First-principles data

Task: estimate the r2SCAN ΔSCF on r2SCAN+rVV10 geometries result for a surface N atom (bonded to 2 Si, and to Si of the adsorbate; 0.2 Å below the adsorbate-free surface's top heavy atom) beside reacted SiH4 (split into SiH3 (on N and Si) and H (on Si)) on pristine β-Si3N4(0001) (surface concentration Γ = 0.67 nm⁻²) (remark: its lab check passed, but had no case like this; the surface is metastable, as it has a lower form; other products may be lower).
Answer: N 1s BE (vs. E_vac of the adsorbate-free surface, one-point calibration to experiment) 403.61 eV, nitrogen 1s core-electron binding energy shift (ΔCEBE) from the same level in the substrate 0.97 eV, initial-state contribution to the N 1s core-level shift relative to the substrate peak 0.83 eV and N 1s XPS shift due to final-state effects, measured from the substrate's own peak 0.14 eV

Q: What does HSE06 ΔSCF on r2SCAN+rVV10 geometries give for an N atom (in C6H20AlN3; bonded to H, 2 C and Al) of reacted Al(NMe2)3 (turned into C6H20AlN3 (with H2 from the slab, on O)) on amorphous SiO2 with 4.1 OH groups/nm² (surface concentration Γ = 0.69 nm⁻²) (remark: its lab check passed, but had no case like this; one small patch, and a learned potential made the glass; the surface is metastable, as it has a lower form; other products may be lower)?
A: The N 1s BE (vs. E_vac of the adsorbate-free surface, one-point calibration to experiment) is 406.81 eV.